Ga vacancy point defect near the junction of GaN(0001) and Al$_{0.25}$Ga$_{0.75}$N lattice-coherent with it in the plane (3.6 Å into the GaN from interface 1 (Ga-face (0001) GaN against Al$_{0.25}$Ga$_{0.75}$N), site bonded to 4 N) was studied in DFT-HSE06 (remark: one site in one model), where its M$_{tot}$ (spin) for charge state 0 equals 3 Bohr magnetons, its closest N–N distance across the vacancy at charge 0 equals 3.44 Å and its largest Hirshfeld atomic magnetic moment, on N, in charge state 0 equals 0.70 Bohr magnetons. Within optB88-vdW//rev-vdW-DF2, the splitting of an adsorbed H$_{2}$ molecule into 2 H adatoms on N-precovered Ir(111), N coverage 5.8 nm⁻² (slab area 1.03 × 10⁻¹⁴ cm² per cell) (remark: the same calculation in rev-vdW-DF2 missed its lab check on clean surfaces' barriers; a stray imaginary mode, so a lower structure may lie near; the saddle is mainly another motion than the bond's breaking) is found to have an energy barrier for the surface reaction from the adsorbed initial state of 0.04 eV. Ag$_{\mathrm{Zn}}$–v$_{\mathrm{O}}$ in ZnO (M$_{tot}$ = 1 μ_B at q = 0, M$_{tot}$ = 0 μ_B at q = -1) was studied in DFT-r2SCAN (remark: one charge is never the lowest (negative U); such values missed their lab check), where its E(q = 0, R$_{eq}$ of q = -1) − E(q = 0, R$_{eq}$ of q = 0) equals 0.55 eV, its Huang–Rhys factor S for relaxation in charge state 0 from the geometry of charge state -1 equals 23, its energy of the effective phonon mode at charge 0, 1D configuration coordinate for the 0/-1 transition equals 17 meV, its E(q = -1, R$_{eq}$ of q = 0) − E(q = -1, R$_{eq}$ of q = -1) equals 0.62 eV, its Huang–Rhys factor S for relaxation in charge state -1 from the geometry of charge state 0 equals 23 and its energy of the effective phonon mode at charge -1, 1D configuration coordinate for the 0/-1 transition equals 21 meV. N$_{\mathrm{O}}$–Si$_{\mathrm{Al}}$ in corundum (Al$_{2}$O$_{3}$) (charge +1, spin 1/2, about C1 symmetry, nucleus: O with 1 Si at 1.77 Å and 3 Al at 1.91 to 2.09 Å, 2.7 Å from the atom with the most spin) was studied in r²SCAN on HSE06 geometries (remark: in a test radical the isotropic part was over 25% off the all-electron value), where its isotropic hyperfine interaction with the oxygen-17 nucleus equals -4.41 MHz and its ¹⁷O anisotropic hfi parameter (A∥ − a)/2 equals -3.40 MHz. Within RPBE//rev-vdW-DF2, the surface reaction H$_{2}$(a) → 2 H(a) on rhodium (211) precovered with 2.2 MeCp per square nanometre (slab area 1.78 × 10⁻¹⁴ cm² per cell) (remark: any barrier to entering the layer is left out; no saddle, as the path falls straight to the products) is found to have an apparent activation energy along the proposed path, relative to the reactant in the gas phase of 0.04 eV. the attack of HF$_{2}$⁻(aq) that breaks the Hf–O bond of Hf(OSiH$_{3}$)$_{2}$(OH)-OSiH$_{3}$ (a cluster representing hafnium silicate) (1 M etchant, 3 more waters treated explicitly, bond from the metal to the incoming group forms first) was studied in LC-ωPBE-D3(BJ)/SMD//B3LYP-D4 (remark: this method missed its lab check; includes the metal's uptake of water; the metal may hold too few waters; forms with a further bridge, which can be much lower, were left out), where its relative Gibbs energy of IM3 (bond unbroken, new non-aqua ligand on the metal center, separated reactants = 0, 25 °C) equals -84.1 kJ mol⁻¹, its relative Gibbs energy of TS4 (Hf-O bond breaking, 25 °C, separated reactants set to zero) equals -43.8 kJ mol⁻¹ and its Gibbs free energy change from the separated reactants to the product complex at 25 °C equals -88.4 kJ mol⁻¹. Within r²SCAN on r²SCAN+rVV10 geometries, one Ne atom in amorphous HfAl2O5 (at one cell's lowest site, centred 2.23 Å from the nearest atom of the undisturbed glass, closest contact Ne to O 2.37 Å) (remark: not checked against measurements; a learned potential made the glass) is found to have a binding energy of the dissolved species in the host (free gas as zero, negative if bound) of 0.79 eV. Within HISS, a Si dangling bond (backed by two Si and one Ge, a centre of the Pb family) near the interface of SiO$_{2}$/Si$_{0.5}$Ge$_{0.5}$(001) interface with the Si$_{0.5}$Ge$_{0.5}$ strained to Si (0.9 Å into the Si0.5Ge0.5 from interface 1, total charge 0, reaction: Si• + HF → Si-F + H) (remark: one path at one site in one model; the released atom ends up bonded, not free; an end point may not be fully relaxed; more than one step, with one saddle converged; not checked against measurements) is found to have a transition-state energy relative to the isolated neutral dangling bond and gas-phase HF of 1.36 eV. The reaction Ga-O + HF → Ga-F + H-O of one molecule with one Ga-O bond in non-crystalline Ga$_{2}$O$_{3}$ (attack on Ga bonded to 4 O, cleaving one typical 1.9 Å bond to O that links 3 Ga, at 101° and 137° to that bond) was studied in PBE0-D3(BJ) on r²SCAN+rVV10 geometries (remark: a learned potential made the glass; the molecule falls apart with no barrier), where its theoretical Γ-point band gap of the product supercell equals 4.45 eV. Within rev-vdW-DF2, SiHCl$_{3}$ on the Si-terminated (112) surface of tetragonal MoSi$_{2}$ bearing 4.0 PF$_{3}$ species per nm² (slab area 1.24 × 10⁻¹⁴ cm² per cell) (remark: this method missed its lab check on clean surfaces; an adsorbed state may be short-lived; the layer has a lower arrangement that the search missed; the search may have missed a lower arrangement of the layer) is found to have an E$_{ad}$ (negative = bound) of -0.45 eV and a change in adsorption energy relative to the clean surface (positive = weaker binding) of -0.05 eV. Within r²SCAN+rVV10, F-covered GaN(0001) having three F atoms for each four uppermost Ga, at an adsorbed HF coverage of 3.8 nm⁻² (periodic surface cell, 1.05 nm² in area) (remark: a rebuilt layer, which a real surface needn't reach; the polar slab has an unscreened field) is found to have a q_F from Bader charge analysis, averaged over added F with 2 Ga in the first coordination shell of -0.75 e and a ⟨d(F–Ga)⟩ for added F bonded to 2 Ga of 1.992 Å. The reaction In(CH3)3(g) → In(CH3)2* + CH3* (dissociative adsorption) at the two atoms of one dimer (bare Ge and bare Ge) on otherwise H-saturated Ge(001)(2×1) (slab model with a 2.56 nm² lateral cell) was studied in r²SCAN+rVV10 (remark: this method missed its lab check on barriers; no saddle was found; the barrier from the intact adsorbed state is unknown), where its activation energy relative to the initial point of the path equals 0.00 eV.